Q: What does optB88-vdW on rev-vdW-DF2 geometries give for an ordered monolayer of the thiol C7H8S (R-SH → RS* + ½ H2, R = benzyl) on adsorbate-free Al(111) surface (coverage 3.63 molecules nm⁻², 1 per surface cell) (remark: not checked against measurements; noisy by about 0.05 eV)?
A: The work function of the unfunctionalized surface is 4.23 eV.

Q: What does rev-vdW-DF2 give for an ordered monolayer of the carboxylic acid C12H22O2 (R-COOH → RCOO* + ½ H2, R = undec-10-enyl) on adsorbate-free Ir(111) surface (coverage 5.24 molecules nm⁻², 1 per surface cell) (remark: not checked against measurements)?
A: The work function of the unfunctionalized surface is 5.79 eV.

Q: What does r2SCAN+rVV10 on rev-vdW-DF2 geometries give for an ordered monolayer of the thiol C12H26S (R-SH → RS* + ½ H2, R = dodecyl) on bare Cu(110) (5.58 molecules per nm², 1 per cell) (remark: not checked against measurements)?
A: The work function of the unfunctionalized surface is 4.55 eV.

Task: estimate the optB88-vdW on rev-vdW-DF2 geometries result for an ordered monolayer of the alcohol C4H10O (R-OH → RO* + ½ H2, R = butyl) on adsorbate-free Ni(111) surface (coverage 3.85 molecules nm⁻², 1 per surface cell) (remark: not checked against measurements; noisy by about 0.05 eV).
Answer: work function of the unfunctionalized surface 5.39 eV

Task: estimate the rev-vdW-DF2 result for an ordered monolayer of the carboxylic acid C3H6O2 (R-COOH → RCOO* + ½ H2, R = ethyl) on bare Ta(110) (5.21 molecules per nm², 2 per cell) (remark: not checked against measurements).
Answer: work function of the unfunctionalized surface 5.02 eV

Task: estimate the rev-vdW-DF2 result for an ordered monolayer of the carboxylic acid C13H26O2 (R-COOH → RCOO* + ½ H2, R = dodecyl) on adsorbate-free Nb(110) surface (coverage 5.21 molecules nm⁻², 2 per surface cell) (remark: not checked against measurements).
Answer: work function of the unfunctionalized surface 4.68 eV

Q: What does rev-vdW-DF2 give for an ordered monolayer of the alcohol C4H10O (R-OH → RO* + H*, R = butyl, H* on a surface anion) on unfunctionalized RuO2(110) (coverage 2.55 molecules nm⁻², 1 per surface cell) (remark: not checked against measurements; r2SCAN+rVV10's magnetism here may be an artefact)?
A: The work function of the unfunctionalized surface is 5.68 eV.

Q: What does optB88-vdW on rev-vdW-DF2 geometries give for an ordered monolayer of the carboxylic acid C7H5F9O2 (R-COOH → RCOO* + ½ H2, R = 1H,1H,2H,2H-perfluorohexyl) on adsorbate-free Ag(111) surface (coverage 3.47 molecules nm⁻², 1 per surface cell) (remark: not checked against measurements; noisy by about 0.05 eV)?
A: The work function of the unfunctionalized surface is 4.77 eV.

Q: What does r2SCAN+rVV10 on rev-vdW-DF2 geometries give for an ordered monolayer of the amine C8H19N (R-NH2 → RNH2*, R = octyl) on bare CoSi2(111), ending in a Si-Co-Si trilayer (coverage 4.1 molecules nm⁻², 2 per surface cell) (remark: not checked against measurements)?
A: The work function of the unfunctionalized surface is 5.34 eV.

Q: What does r2SCAN+rVV10 on rev-vdW-DF2 geometries give for an ordered monolayer of the phosphonic acid C12H27O3P (R-PO(OH)2 → RPO3H* + ½ H2, R = dodecyl) on bare θ-TaN(0001), ending in Ta (coverage 4.48 molecules nm⁻², 1 per surface cell) (remark: not checked against measurements)?
A: The work function of the unfunctionalized surface is 5.25 eV.